Ti4LiCu (Cmmm)
functional: PET-OMat-S (machine-learned potential)
bulk modulus K: 87 GPa